formula	symmetry	system	theory	remark	result
amorphous Al2SiO5 network	-	reaction Si-O + H2 → Si-H + H-O of one molecule with one Si-O bond, transition state (‡), representative 1.64 Å Si–O bond, Si with 4 O, departing O with 1 Si and 2 Al at 128° and 132° to the bond	r2SCAN+rVV10	a learned potential made the glass; other bonds change too	Bader charge on Si at the site of attack 3.17 e; Bader charge of the leaving oxygen -1.53 e; q_Bader(attacking H of the molecule) -0.59 e; Bader charge q(H) of the transferred atom 0.50 e
outward F diffusion at Rh(110)	-	1.6 × 10¹⁴ F atoms/cm², migration from the most favorable site 2.15–4.3 Å deep to the most favorable one no deeper than 2.15 Å	BEEF-vdW on rescaled rev-vdW-DF2 geometries	not checked against measurements	zero-point-exclusive overall barrier height 0.05 eV
beta-gallium oxide	-	Pt-on-Ga substitution, charge -1, on the Ga site with 6 O at 1.94 to 2.07 Å, atom: Pt with 5 O at 2.02 to 2.61 Å, part of the defect	r2SCAN meta-GGA	-	ground-state q_Bader(Pt) 0.87 e
amorphous gallium zinc oxide with an atomic Ga:Zn ratio of 1:1	-	Zn atom (bonded to 5 O; to 4 O without the defect; 3.19 Å from the defect) at interstitial H (charge -1; as a hydroxyl; nearest metals Ga at 2.5 Å, Zn at 2.6 Å, Zn at 2.8 Å, Zn at 2.8 Å and Ga at 3.1 Å)	r2SCAN meta-GGA	such values missed their lab check; a learned potential made the glass; metals trap two of the electrons; includes a lasting rearrangement of the glass	C_Q (e²qQ/h) of ⁶⁷Zn 23.9 MHz; EFG asymmetry parameter η 0.23
bare tetragonal SrTiO3(001), SrO-ended	-	ordered monolayer of the phosphonic acid C8H19O3P (R-PO(OH)2 → RPO3H* + H*, R = octyl, H* on a surface anion)	optB88-vdW on rev-vdW-DF2 geometries	not checked against measurements; a small difference, which magnifies errors	ΔE_rxn per additional molecule for a coverage change from 3.30 to 4.95 nm⁻² (exothermic if negative) -3.3 eV
α-alumina	R-3c	complex of a C-on-O substitution and a C-on-O substitution, charge 0, spin 1, about C1 symmetry, nucleus: Al with 3 O at 1.77 to 1.83 Å and 2 C at 1.94 to 1.98 Å, 1.94 Å from the atom with the most spin	HSE06 hybrid DFT	the isotropic part lacks core polarization	aluminum-27 A-tensor principal value closest to zero -6.13 MHz; intermediate-magnitude principal value of the ²⁷Al hyperfine tensor -8.37 MHz; principal ²⁷Al hyperfine coupling of largest magnitude 13.7 MHz
BeO (wurtzite), Mg content 8.33% of cation sites	-	cell relaxed to zero stress, single Be44Mg4O48 SQS, lowest-energy polarization inversion path found with no imposed uniformity, 48 f.u.	r2SCAN+rVV10	not checked against measurements	polarization switching barrier 46.4 meV per formula unit
alpha-quartz SiO2	P3221	Hf on Si's site next to Zr on Si's site, charge -1, spin 1/2, about C1 symmetry, nucleus: Hf with 4 O at 1.92 to 1.95 Å, part of the defect, 3.06 Å from the atom with the most spin	HSE06 hybrid DFT	hardly checked against measurements for such a metal; a lower, rearranged state exists; the isotropic part lacks core polarization	¹⁷⁷Hf isotropic hyperfine parameter a_iso 132 MHz; axial part (A∥ − A_iso)/2 of the ¹⁷⁷Hf hyperfine tensor 14.3 MHz
initially bare Cu(100), after adsorbing 3.9 F per nm²	-	reaction HF(g) → F(surface) + 1/2 H2(g), 1.01 nm² cell	RPBE//r2SCAN+rVV10	r2SCAN+rVV10 missed its lab check	average ΔE of reaction over the coverage range from zero to the present coverage 0.05 eV
calcium-doped tetragonal Hf0.25Zr0.75O2 (space group P42/nmc) with Ca on 6.25% of its cation sites and compensating vacancies on 3.12% of its O sites	-	σ = 0, single SQS configuration, Zr23Hf7Ca2O62	DFT-LDA	not checked against measurements; the tetragonal cell is distorted, and is tetragonal only on average	⟨ε∞⟩ 5.31
beta-silicon nitride	P63/m	Os-on-Si substitution, charge +2, spin 1, about Cs symmetry, nucleus: Si with 4 N at 1.71 to 1.76 Å, 3.02 Å from the atom with the most spin, mean of 2 alike	DD-PBE0 on HSE06 geometries	the ground state is unsure	spin-up minus spin-down electron count in the atom's Voronoi cell 0.011 electrons
amorphous ZrSiO4 network	-	one Ne atom, at one cell's bottleneck, in a ring of 5 Zr and 5 O atoms, centred 1.6 Å from the nearest atom of the undisturbed glass, closest contact Ne to O 2.31 Å	r2SCAN+rVV10	a learned potential made the glass; bonds of the glass change	length of the activated jump 3.1 angstrom; net displacement of the most displaced host atom in the barrier-crossing event 0.2 angstrom; hopping barrier for that one jump from its shallower minimum, using coarser settings 0.56 eV; ETS − E(deeper site) for that single hop at coarser settings 0.57 eV
In-Ga-Zn oxide (amorphous, 3:1:1 metal atomic ratio)	-	O atom (neighbours Zn at 1.85 Å (which has 4 O), Zn at 1.95 Å (4 O), In at 2.15 Å (5 O); 2.55 Å from the defect) at interstitial H (charge -1; as H on metal; nearest metals Zn at 1.6 Å, In at 1.9 Å, In at 2.3 Å, Zn at 3.0 Å and Zn at 3.5 Å)	LAK on r2SCAN geometries	such values missed their lab check; a learned potential made the glass; usually not the lowest form at this charge	¹⁷O C_Q 4.31 MHz; EFG asymmetry parameter η 0.35
rearranged form of fluorinated wurtzite ZnO(10-10), with F	-	recoil ejection of O from the surface, O recoil of 7.681 eV, one trajectory, polar 25° from the outward normal, azimuth random among open directions, O 1.73 Å below the topmost atom with 3 bonds to surface Zn atoms, 1.34 nm² cell, 0 K	r2SCAN molecular dynamics	-	ΔE_pot at 6.72 fs 1.35 eV; ΔE_pot at 13.41 fs 3.56 eV; ΔE_pot at 22.23 fs 5.38 eV; ΔE_pot at 35.85 fs 6.10 eV; ΔE_pot at 55.68 fs 6.48 eV; ΔE_pot at 81.44 fs 6.59 eV
aqueous cleavage of the Si-N bond of SiCl(OH)2-NHSiH3 (a cluster model of nitride with leftover Cl) by H2F3⁻	-	3 additional explicit H₂O, etchant at 1 mol L⁻¹, associative reaction path	ωB97M-V/SMD//B3LYP-D4	this method missed its lab check; the change with temperature is unreliable; ωB97M-V's Si-N barriers are far below those from measured etch rates	ΔG‡ at 80 °C (maximum rise in G from the reactants or any prior minimum) 45.2 kJ/mol; log10(k_Eyring/s⁻¹) per bond at 80 °C with 1 mol/L etchant 6.2
a single Al adatom at a B step (with a triangular microfacet) of Re(0001)	-	-	RPBE	-	energy change on moving from the terrace to the foot of the step -0.583 eV
c-indium oxide	-	complex of a N-on-O substitution and a Zn-on-In substitution, charge +1, spin 1/2, on the In site with 6 O at a mean 2.19 Å, about C1 symmetry, nucleus: In with 5 O at 2.16 to 2.20 Å and 1 N at 2.27 Å, 2.27 Å from the atom with the most spin	PBEsol on HSE06 geometries	-	e²Qq/h of ¹¹⁵In 123 MHz; spin-up minus spin-down electron count in the atom's Voronoi cell 0.000 electrons
monoclinic hafnium oxide	P21/c	Lu-on-Hf substitution, charge 0, spin 1/2, about C1 symmetry, nucleus: O with 2 Hf at 2.00 to 2.09 Å and 1 Lu at 2.14 Å, 2.86 Å from the atom with the most spin	HSE06 hybrid DFT	a lower, rearranged state exists	¹⁷O Fermi contact term -4.34 MHz; ¹⁷O anisotropic HFCC A_aniso (A∥ = A_iso + 2A_aniso) -4.21 MHz; ¹⁷O NQCC 1.03 MHz; EFG asymmetry parameter η 0.19; spin-up minus spin-down electron count in the atom's Voronoi cell 0.023 electrons; integrated s spin density inside the atomic PAW sphere 0.001 electrons
freestanding (001)-oriented monoclinic HfO2 (P21/c) thin film with a thickness of 6 cation layers	-	2×1 cell, bare, 2 Dy on Hf sites and 1 O vacancy per 53 Å² cell, dopants in the middle layers	r2SCAN on r2SCAN+rVV10 geometries	not checked against measurements	incorporation energy per Dy dopant from C-type Dy2O3, with monoclinic HfO2 as by-product 0.819 eV per Dy; absolute value of the change in the vacuum potential jump on dopant incorporation 0.48 eV
Pt_Ti defect 1.1 Å beneath the Si/Ti-terminated (0001) surface of Ti5Si3	-	-	rev-vdW-DF2	this method missed its lab check on pure metals	substitution energy of Pt for Ti relative to bulk Pt and bulk Ti -0.03 eV; segregation energy E_seg with respect to the same type of site at a depth of 3.8 Å (negative if this site is favoured) -0.11 eV
AlN (aluminum nitride)	-	As-on-N substitution, spin-polarized, total moment 1 μB at charge state +3 and 2 μB at charge state +2	DD-r2SCAN	the spin is unsure	(3+/2+) charge transition level above the VBM 0.76 eV; (3+/2+) charge transition level below the CBM 5.88 eV
amorphous form of InGaZnO4	-	Ga atom (with a share of the trapped electrons; neighbours O at 1.92, 1.93 and 1.97 Å; nearest metal Zn at 2.63 Å; 1.55 Å from the defect) at an O vacancy holding one H (charge -1; as H on metal; the missing O was bonded to 1 In, 2 Ga and 1 Zn; nearest metals Ga at 1.5 Å, Zn at 1.7 Å, In at 2.4 Å, Ga at 2.5 Å and Ga at 2.9 Å)	LAK on r2SCAN geometries	such values missed their lab check; a learned potential made the glass; it may ionize in a larger cell; metals trap two of the electrons, and in HSE06 such forms are almost never as stable as charge +1	gallium-71 quadrupolar coupling C_Q 22.6 MHz; EFG asymmetry parameter η 0.84
gaseous CoCp(NCMe)	-	name: (acetonitrile)(cyclopentadienyl)cobalt	ωB97X-D3(BJ)	a ground state's spin is unsure	shortest distance from the central cobalt atom to a ligand carbon atom 2.210 angstrom; longest Co–C distance from the central atom to a ligand 2.258 angstrom; Co–N distance 1.942 angstrom; Cp–Co–N bond angle 176 deg
Ge (germanium)	Fd-3m	interstitial palladium atom at a 30° Shockley partial dislocation, Burgers vector 1/6⟨112⟩, line along ⟨110⟩, glide plane (111), core structure: glide set, with its core atoms paired along the line, one defect per 16.1 Å of line	r2SCAN meta-GGA	this method missed its lab check in Si	defect–dislocation binding energy for q = 0, positive for attraction 0.77 eV
anatase (titanium dioxide)	-	vanadium-on-Ti substitution, spin-polarized, total moment 1 μB at charge state 0 and 2 μB at charge state -1	r2SCAN + one-dimensional multiphonon theory with HSE06 coupling	from an extrapolated curve; such values missed their lab check badly, and real capture can be far faster	direct nonradiative multiphonon electron capture cross section at T = 300 K, initial charge state 0 8.5e-16 cm²
a free-standing (-111) film of 6 cation layers cut from monoclinic (P21/c) ZrO2	-	2×1 cell, bare, doped with 2 Y for Zr and 1 O vacancy per 89 Å² cell, dopants in the outermost cation layer	one-shot HSE06 on r2SCAN+rVV10 orbitals and geometries	not checked against measurements	E_sol (from bixbyite Y2O3, releasing m-ZrO2) -0.378 eV per Y
4H-SiC(0001) surface with each topmost Si atom terminated by one H atom	-	etch step (*C)3Si• + NF3(g) → (*C)3SiF + NF2(g) (the dangling bond taking F from NF3), periodic slab with a lateral area of 0.98 nm²	rev-vdW-DF2//r2SCAN+rVV10	r2SCAN+rVV10 missed its lab check on barriers; on the hexagonally stacked one of this polytype's two terraces; semilocal DFT tends to lower or remove radicals' barriers	reaction barrier measured from the adsorbed initial state 0.03 eV; transition-state energy minus the sum of the isolated reactant energies -0.12 eV; reverse barrier from an intermediate 3.77 eV; overall barrier height (greatest energy of any state above any preceding one, desorption steps included) 0.12 eV
*SiClI → *SiCl + *I on the Co/Si-terminated CoSi2(110) facet	-	-	harmonic transition-state theory on rev-vdW-DF2	this method missed its lab check on barriers	lg(k_fwd/s⁻¹) at 200 °C 10.4; lg(k_fwd/s⁻¹) at 300 °C 10.8; lg(k_fwd/s⁻¹) at 400 °C 11.0; 300 °C reverse rate constant per site at unit coverages, log10(k/s⁻¹) 5.1
one Cs atom on free-standing pristine monolayer GaSe	-	at the transition state for passing through	r2SCAN+rVV10	-	magnitude of z relative to the sheet midplane 2.77 angstrom; net atomic charge of Cs from Bader analysis 0.74 e; Hirshfeld magnetic moment of Cs 0.06 μ_B; N↑ − N↓ 1 μ_B; d_min(Cs–Se) 3.04 angstrom; ΔE_def(sheet) 6.11 eV
Pd2Si (palladium silicide)	P-62m	Fe2P-type crystal, [2-1-10] tensile test, cell otherwise free to relax	RPBE	-	true stress σ at a tensile strain of 13.8% 5.98 GPa; true stress σ at a tensile strain of 15% 5.90 GPa; true stress σ at a tensile strain of 17.5% 5.49 GPa
interstitial O near the Al2O3/Al0.25Ga0.75N(0001) interface	-	5.4 Å into the Al0.25Ga0.75N from interface 2, the N face, (000-1), of Al0.25Ga0.75N against Al2O3, bonded to 2 Al + 2 Ga at charge +2, bonded to 2 Al + 1 N at charge 0	HSE06 hybrid DFT	one site in one model; includes a wider rearrangement of the stack; the defect moves or rebonds away from this site; this method missed its lab check	effective Hubbard correlation energy U of the defect at charge +1 -0.20 eV
amorphous indium zinc oxide with an atomic In:Zn ratio of 2:1	-	Zn atom (bonded to 4 O at 1.89 to 2.10 Å), undefected host, quenched structure no. 6	HSE06 on r2SCAN geometries	such values missed their lab check; a learned potential made the glass	C_Q (e²qQ/h) of ⁶⁷Zn -27.4 MHz